First-principles data

Q: What does r2SCAN's bands with HSE06's correction to the gap (with spin-orbit coupling) give for rhombohedral ScHI₂ (R3m) (temperature: 300, carriers: holes, doping: 19)?
A: The theoretical E_g (with SOC) is 2.69 eV.

Task: estimate the r2SCAN's bands with HSE06's correction to the gap (with spin-orbit coupling) result for BaSrSeS (R3m) (temperature: 300, carriers: electrons, doping: 19).
Answer: theoretical E_g (with SOC) 2.90 eV

Q: What does derived from HSE06 and from r2SCAN's bands fitted to HSE06's (with spin-orbit coupling) give for trigonal Ga₂Al₄O₉ (P3̄c1) (temperature: 300, bands: hse06, carriers: holes, doping: 19)?
A: The theoretical E_g (with SOC) is 6.59 eV.

Q: What does HSE06 (with r2SCAN's spin-orbit coupling added) give for CaAc2HfS6 (P21/c) (gap: HSE06, wavelength: 589, thickness: 500)?
A: The theoretical E_g (with SOC) is 3.07 eV and the theoretical difference between the minimum direct and fundamental band gaps including spin–orbit coupling is 0.00 eV.

Task: estimate the derived from HSE06+D3 and from r2SCAN's bands fitted to HSE06's (with spin-orbit coupling) result for ZrSe2 (P-3m1).
Answer: theoretical E_g (with SOC) 0.43 eV
Experiment gives ZrSe2 (P-3m1) a band gap of 1.2 eV.

Task: estimate the HSE06 hybrid DFT result for rhombohedral Ba₄Ti₃SnO₁₂ (R3m).
Answer: theoretical E_g (with SOC) 4.33 eV

Task: estimate the derived from HSE06 and from r2SCAN's bands fitted to HSE06's (with spin-orbit coupling) result for NbHS2 (R3m).
Answer: theoretical E_g (with SOC) 2.29 eV

Task: estimate the derived from HSE06 and from r2SCAN's bands with HSE06's correction to the gap (with spin-orbit coupling) result for tetragonal AuCl (I4₁/amd).
Answer: theoretical E_g (with SOC) 1.97 eV

Task: estimate the derived from HSE06 and from r2SCAN's bands fitted to HSE06's (with spin-orbit coupling) result for delafossite CuAlO₂ (R3̄m) (temperature: 300, bands: hse06, carriers: holes, doping: 19).
Answer: theoretical E_g (with SOC) 3.47 eV

Task: estimate the HSE06 (with r2SCAN's spin-orbit coupling added) result for cubic Sr₄Al₆O₁₂Te (I4̄3m) (gap: HSE06, wavelength: 589, thickness: 500).
Answer: theoretical E_g (with SOC) 3.58 eV and theoretical difference between the minimum direct and fundamental band gaps including spin–orbit coupling 0.00 eV

Q: What does r2SCAN's bands with HSE06's correction to the gap (with spin-orbit coupling) give for Pb2ScSbO6 (R3) (temperature: 300, carriers: holes, doping: 19)?
A: The theoretical E_g (with SOC) is 3.92 eV.

Q: What does derived from HSE06 and from r2SCAN's bands fitted to HSE06's (with spin-orbit coupling) give for Zn3Al2Te6 (R3)?
A: The theoretical E_g (with SOC) is 2.24 eV.

Q: What does derived from HSE06 and from r2SCAN's bands with HSE06's correction to the gap (with spin-orbit coupling) give for tetragonal ordered Mg₀.₅Zn₀.₅Te (I4̄2d) (temperature: 300, carriers: electrons, doping: 19)?
A: The theoretical E_g (with SOC) is 2.54 eV.

Task: estimate the HSE06 (with r2SCAN's spin-orbit coupling added) result for hexagonal HgIn₂Se₂ (P6̄m2) (gap: HSE06, wavelength: 589, thickness: 500).
Answer: theoretical E_g (with SOC) 1.25 eV and theoretical difference between the minimum direct and fundamental band gaps including spin–orbit coupling 0.00 eV

Task: estimate the r2SCAN's bands with HSE06's correction to the gap (with spin-orbit coupling) result for pyrite FeS₂ (Pa3̄) (temperature: 300, carriers: holes, doping: 19).
Answer: theoretical E_g (with SOC) 2.17 eV

Q: What does derived from HSE06 and from r2SCAN's bands fitted to HSE06's (with spin-orbit coupling) give for hexagonal NaNbO₂ (P6₃/mmc) (temperature: 300, bands: hse06, carriers: holes, doping: 19)?
A: The theoretical E_g (with SOC) is 2.26 eV.